Computed values

Compound; Symmetry; System; Theory; Remark; Result
C6H5I2N; P2_12_12_1; under biaxial strain of +2% in the (010) plane, other dimensions fixed; HSE06+D3(BJ); -; computed energy gap 3.79 eV
TiNi7; P-6m2; at the lattice parameters of VNi7; AM05; -; maximum spin magnetic moment on a single atom 0.220 Bohr magnetons
Co3AgAl4; P3m1; at the lattice parameters of Co3CuAl4; v2-sregTM; -; "average DOS within approximately ±0.2 eV of the Fermi level 0.633 states/eV per atom; degree of spin polarisation around EF -34.95 %; maximum spin magnetic moment on a single atom 1.556 Bohr magnetons"
TiPt2; I4_1/amd; -; OFR2; doubtful: it includes the strain energy of another functional's geometry; E_form -0.89 eV per atom
Sc6AsS4; Cmcm; -; PBEsol; -; E_form -1.76 eV per atom
Ga2GeS5; Cmcm; -; r2SCAN; -; "E_onset (α = 10 μm⁻¹) 2.199 eV; reflectance at 589 nm 27.41 %; refractive index at 589 nm 3.163; optical extinction coefficient at a wavelength of 589 nm 0.314; refractive index at 193 nm 2.157; optical extinction coefficient at a wavelength of 193 nm 1.668"
HfCr2TiN2; Pm; +2.25% shear, axes [100] and [010]; r2SCAN; -; computed energy gap 0.00 eV
Hf2Co3NiSi4; C222; -; PBEsol; -; incompressibility 201 GPa
Ga6O; R-3m; -; PBEsol; without LO-TO splitting; highest phonon wavenumber at q = 0 (without LO–TO splitting) 574 1/cm
HfMo2CrN4; P3m1; -; r2SCAN; -; total magnetic moment per atom 0.34 μB/atom
TiNi2Si6; P-3m1; -3% biaxial strain in the (0001) plane; rev-vdW-DF2; -; average DOS within approximately ±0.2 eV of the Fermi level 0.385 states/eV per atom
SrYAgSe3; Cmcm; -; r2SCAN; -; E_form -1.75 eV per atom
LaYAl2O6; Imm2; ε_[100] = +1.6%, uniaxial; PBEsol; -; electron band mass 0.78 m0
Mg2Cd3SeTe4; I4mm; -; HSE06; doubtful: the average over energy may be far from the value at the Fermi level itself, and can even change the other way; average DOS within approximately ±0.2 eV of the Fermi level 0.159 states/eV per atom
HgAt2; I-42d; -; mTASK; -; electron band mass 0.44 m0
ordered Ta0.5Nb0.5Al3; Cmmm; -; r2SCAN; -; V/N 15.7 Å³/atom